crystal	theory	reaction enthalpy at 298 K [eV]
reaction WCl$_{6}$(g) + 3/2 N$_{2}$H$_{4}$(g) → W(s) + 3/2 N$_{2}$(g) + 6 HCl(g), per W atom deposited	CCSD(T) with measured sublimation enthalpies	-1.65